AuNiSb (F-43m) by DFT-r2SCAN -> electron-phonon interaction constant lambda 0.480, electron MFP at room temperature 7.450 nm
AuCd-type NbPt by DFT-r2SCAN -> electron-phonon interaction constant lambda 0.511, electron MFP at room temperature 5.636 nm
Mg2Sc6N (Fm-3m) by DFT-r2SCAN (remark: doubtful) -> electron-phonon interaction constant lambda 0.194, electron MFP at room temperature 6.162 nm
rock-salt TaC (Fm-3m), +0.8% biaxial strain in the (110) plane by DFT-r2SCAN (remark: doubtful) -> electron-phonon interaction constant lambda 1.044, electron MFP at room temperature 3.341 nm [lab value: unstrained TaC (Fm-3m): electron–phonon coupling constant = 0.62]
WNb (No. 11) by DFT-PBEsol -> electron-phonon interaction constant lambda 0.281, electron MFP at room temperature 14.62 nm
BaAuInGa₂ (No. 44), in the unit cell of BaZnInGa₂ by DFT-PBEsol -> electron-phonon interaction constant lambda 0.481, electron MFP at room temperature 7.889 nm
TiTaWRh (No. 216) by DFT-PBEsol -> electron-phonon interaction constant lambda 0.161, electron MFP at room temperature 16.82 nm
VMoN (No. 74) by DFT-r2SCAN -> electron-phonon interaction constant lambda 0.472, electron MFP at room temperature 4.589 nm